DFT-r2SCAN gives ZnHfO3 (zinc hafnium oxide) in No. 161 a hole effective mass (harmonic mean over directions) of 2.720 mₑ and a max. Γ phonon freq. (computed cell) of 758.2 cm-1.
DFT-r2SCAN gives Hg2SiSe4 in No. 82 a hole effective mass (harmonic mean over directions) of 0.783 mₑ and a max. Γ phonon freq. (computed cell) of 418.9 cm-1.
HISS predicts that Y2AlGaO6 (yttrium aluminum gallium oxide) in No. 14 has a hole effective mass (harmonic mean over directions) of 1.155 mₑ, a max. Γ phonon freq. (computed cell) of 740.0 cm-1 and an energy relative to the composition-weighted average of YGaO3 and YAlO3 in their Pnma forms of 3.635 meV atom⁻¹.
DFT-HSE06 gives ZnHg4Se5 (zinc mercury selenide) in No. 82 (remark: doubtful: the gap is so narrow that the bands may be inverted) a hole effective mass (harmonic mean over directions) of 0.060 mₑ.
DFT-r2SCAN predicts that LiAgTe (lithium silver telluride) in No. 67 has a hole effective mass (harmonic mean over directions) of 0.540 mₑ.
mBEEF predicts that Li3CuCl4 (lithium copper chloride) in No. 121 (remark: doubtful) has a hole effective mass (harmonic mean over directions) of 7.573 mₑ.
DFT-r2SCAN predicts that CaTa2O6 in P-31m has a hole effective mass (harmonic mean over directions) of 2.159 mₑ, an arithmetic mean of the Voigt and Reuss shear moduli of 55.86 GPa, a VRH-averaged elastic modulus E of 144.3 GPa, a c11 of 281.1 GPa and a c12 of 140.9 GPa.
TASK predicts that B5N4As in No. 82 has a hole effective mass (harmonic mean over directions) of 0.538 mₑ.
DFT-PBEsol gives AgAsO3 in No. 12 (remark: doubtful: the gap is so narrow that the bands may be inverted) a hole effective mass (harmonic mean over directions) of 0.625 mₑ.
DFT-r2SCAN gives Cd3Hg2S3Se2 in No. 160 a hole effective mass (harmonic mean over directions) of 0.124 mₑ.
DFT-PBEsol predicts that MgLu2HfO6 (magnesium lutetium hafnium oxide) in No. 148 (remark: doubtful) has a hole effective mass (harmonic mean over directions) of 4.261 mₑ.
BEEF-vdW predicts that Ca2ScTaO6 in I4/m (remark: doubtful) has a hole effective mass (harmonic mean over directions) of 0.850 mₑ.
AM05 gives potassium diiodoaurate (KAuI2) in No. 194 (remark: doubtful) a hole effective mass (harmonic mean over directions) of 1.484 mₑ.
DFT-r2SCAN predicts that Cu2CdI4 in I-42m has a hole effective mass (harmonic mean over directions) of 0.714 mₑ.
mBEEF predicts that MgZn5S2Se2Te2 in C2 has a hole effective mass (harmonic mean over directions) of 0.356 mₑ.
DFT-r2SCAN predicts that ZnIn3PTe2Se2 in No. 1 has a hole effective mass (harmonic mean over directions) of 0.239 mₑ, a max. Γ phonon freq. (computed cell) of 322.9 cm-1 and an energy relative to the composition-weighted average of ZnIn3PTe4 and ZnIn3PSe4 in their P1 forms of 7.261 meV atom⁻¹.
DFT-PBEsol predicts that SnGe3S8 in No. 81 has a hole effective mass (harmonic mean over directions) of 0.587 mₑ, an arithmetic mean of the Voigt and Reuss shear moduli of 11.97 GPa, a VRH-averaged elastic modulus E of 29.63 GPa, a c11 of 35.46 GPa and a c12 of -0.56 GPa.
DFT-r2SCAN predicts that CdHg2ZnTe4 (cadmium mercury zinc telluride) in No. 156 (remark: doubtful: the gap is so narrow that the bands may be inverted) has a hole effective mass (harmonic mean over directions) of 0.072 mₑ.
BEEF-vdW predicts that Au2HgSiSSe3 in Cm has a hole effective mass (harmonic mean over directions) of 0.525 mₑ, an arithmetic mean of the Voigt and Reuss shear moduli of 6.28 GPa, a VRH-averaged elastic modulus E of 16.25 GPa, a ν_H of 0.295 and a polycrystalline longitudinal sound velocity of 1.790 km/s.
r2SCAN+D3(BJ) predicts that In4AlGaP2As4 in No. 8 has a hole effective mass (harmonic mean over directions) of 0.142 mₑ and an energy relative to the composition-weighted average of In2AlPAs2 and In2GaPAs2 in their P3m1 forms of 0.750 meV atom⁻¹.
AM05 gives Zn5S2Se2Te in No. 160 a hole effective mass (harmonic mean over directions) of 0.262 mₑ.
DFT-PBEsol gives PoGa2Se4 in I4/m a hole effective mass (harmonic mean over directions) of 0.679 mₑ, an arithmetic mean of the Voigt and Reuss shear moduli of 20.00 GPa, a VRH-averaged elastic modulus E of 45.98 GPa, a c11 of 48.91 GPa and a c12 of -5.04 GPa.
DFT-PBEsol predicts that BaBi2Al2O7 (barium bismuth aluminum oxide) in No. 155 (remark: doubtful) has a hole effective mass (harmonic mean over directions) of 1.640 mₑ.
optB86b-vdW+U gives MnPd2O6 (manganese palladium oxide) in No. 162 a hole effective mass (harmonic mean over directions) of 2.867 mₑ and a maximum spin magnetic moment on a single atom of 3.251 μ_B.